With dielectric-dependent range-separated hybrid r2SCAN, we obtain for the Ni adatom defect in free-standing monolayer h-BN (remark: the conduction band edge is a weakly bound state; such values missed their lab check) a transition level ε(+1/0) measured down from the CBM of 4.88 eV and a transition level ε(0/−1) measured down from the CBM of 1.61 eV.
With DFT-HSE06, we obtain for the N_O defect in amorphous InGaZnO₄ with a low mass density of 5.53 g cm⁻³ (at an O site originally bonded to Ga at 1.81 Å, Ga at 1.90 Å, In at 2.14 Å) (remark: a learned potential made the glass; not checked against measurements, and a related check on crystals missed; the RPA puts such levels lower in energy; one site in one model) a transition level ε(+1/−1) measured down from the CBM of 0.96 eV.